Computed values

HSE06 hybrid DFT run on Al1 La1 O6 Si1 Sr1 (F-43m, No. 216) finished: calculated min. direct gap = 5.93 eV
r²SCANh run on Ba1 S5 Se1 Sr1 Zr2 (Pmc21, No. 26) finished: calculated min. direct gap = 1.93 eV, calculated E_gap with SO coupling = 1.86 eV, density = 4.31 g/cm3, energy relative to competing phases = 21 meV per atom
HSE06 hybrid DFT run on Bi1 F6 N1 O1 (P-1, No. 2) finished: calculated min. direct gap = 4.94 eV
HSE06 hybrid DFT run on Sr2AgHgCdV3O12 (Ibca) finished: calculated min. direct gap = 3.58 eV
HSE06 hybrid DFT run on NaCaTi2W2FeCo3As6 (Pm) finished: calculated min. direct gap = 0.92 eV
r2SCAN meta-GGA run on Al2Ti2GeO9 (C2/c) finished: calculated min. direct gap = 3.31 eV
HSE06 hybrid DFT run on Cu2 S4 Sb1 Tl1 (Ama2, No. 40) finished: calculated min. direct gap = 1.64 eV, calculated E_gap with SO coupling = 1.61 eV, density = 4.08 g/cm3, energy relative to competing phases = 143 meV per atom
HSE06 hybrid DFT run on NH4GaSiO4 (Pna21) finished: calculated min. direct gap = 6.02 eV